At the PET-OMAD-S (machine-learned potential) level, Cs2Sr2PAs [P4mm] shows a lowest optical phonon frequency at Γ (imaginary shown as negative) of 30.02 cm^-1, an average κL at room temperature of 0.879 W m⁻¹ K⁻¹, an in-plane (⊥ c) lattice thermal conductivity at room temperature of 1.046 W m⁻¹ K⁻¹, a c-axis lattice thermal conductivity at room temperature of 0.546 W m⁻¹ K⁻¹ and an orientation-averaged phonon thermal conductivity at room temperature for isotopically pure material of 0.880 W m⁻¹ K⁻¹. At the DFT (PBEsol) level, orthorhombic InGa2AlAs4 [Amm2, #38] (uniaxially strained by -3% along [100]) shows a lowest optical phonon frequency at Γ (imaginary shown as negative) of 39.80 cm^-1. At the DFT (PBEsol) level, cubic SnTiF6 [Fm-3m, #225] shows a lowest optical phonon frequency at Γ (imaginary shown as negative) of -25.68 cm^-1, a mean high-frequency relative permittivity of 2.809, a mean long-wavelength refractive index of 1.676 and a double refraction (ne − no) of 0.000. At the HSE06 hybrid DFT level, tetragonal YFe2Ga2C [P4/mmm, #123] ((001) biaxial strain, ε = +1.5%) shows a lowest optical phonon frequency at Γ (imaginary shown as negative) of 131.9 cm^-1. At the DFT (PBEsol) level, trigonal SrMgCu2Si2 [P-3m1, #164] shows a lowest optical phonon frequency at Γ (imaginary shown as negative) of 101.8 cm^-1. According to DFT (PBEsol), cubic GeSi7C8 [F-43m, #216] has a lowest optical phonon frequency at Γ (imaginary shown as negative) of 201.0 cm^-1, a mean high-frequency relative permittivity of 7.213, an average κL at room temperature of 197.1 W m⁻¹ K⁻¹, an orientation-averaged phonon thermal conductivity at room temperature for isotopically pure material of 257.0 W m⁻¹ K⁻¹, a mean long-wavelength refractive index of 2.686 and a double refraction (ne − no) of 0.000. At the rev-vdW-DF2 level, trigonal tin dioxide [P-3m1, #164] shows a lowest optical phonon frequency at Γ (imaginary shown as negative) of 399.9 cm^-1. According to HSE06 hybrid DFT, tetragonal Zr2N [I4_1/amd, #141] ((001) biaxial strain, ε = +4.5%) has a lowest optical phonon frequency at Γ (imaginary shown as negative) of 162.9 cm^-1. According to DFT (PBEsol), tetragonal AgCu2 [I4/mcm, #140] has a lowest optical phonon frequency at Γ (imaginary shown as negative) of -83.74 cm^-1. According to PET-MAD-S 1.6 (machine-learned potential), In3Ga2AsSb4 [Imm2] has a lowest optical phonon frequency at Γ (imaginary shown as negative) of 36.96 cm^-1, an average κL at room temperature of 10.90 W m⁻¹ K⁻¹ and an orientation-averaged phonon thermal conductivity at room temperature for isotopically pure material of 10.97 W m⁻¹ K⁻¹. According to DFT (PBEsol), Hf2Ti3Ir [R-3m] has a lowest optical phonon frequency at Γ (imaginary shown as negative) of 94.33 cm^-1. According to PET-OMAD-S (machine-learned potential), orthorhombic Zr6Ta3Ir2Rh [Cmmm, #65] ((100) biaxial strain, ε = +0.75%) has a lowest optical phonon frequency at Γ (imaginary shown as negative) of 47.43 cm^-1. According to DFT (PBEsol), orthorhombic La2In3Ge [Pmm2, #25] has a lowest optical phonon frequency at Γ (imaginary shown as negative) of -48.63 cm^-1. At the r2SCAN meta-GGA level, orthorhombic Ca2Pd4SiGeP2 [Amm2, #38] shows a lowest optical phonon frequency at Γ (imaginary shown as negative) of 81.98 cm^-1. According to DFT (PBEsol), rhombohedral In7AlAs8 [R3m, #160] has a lowest optical phonon frequency at Γ (imaginary shown as negative) of 22.48 cm^-1, an average κL at room temperature of 14.47 W m⁻¹ K⁻¹, an in-plane (⊥ c) lattice thermal conductivity at room temperature of 15.61 W m⁻¹ K⁻¹, a c-axis lattice thermal conductivity at room temperature of 12.19 W m⁻¹ K⁻¹ and an orientation-averaged phonon thermal conductivity at room temperature for isotopically pure material of 14.49 W m⁻¹ K⁻¹. According to r2SCAN+D3(BJ), trigonal Ti3SSe5 [P3m1, #156] (under 2 GPa) has a lowest optical phonon frequency at Γ (imaginary shown as negative) of 32.76 cm^-1.